First-principles data

PBE run on rutile SnO2 in P4_2/mnm, no. 136 (remark: doubtful) finished: elastic tensor component C12 = 141.7 GPa [experimental value: C12 177.2 GPa (cassiterite (rutile structure), 298 K)]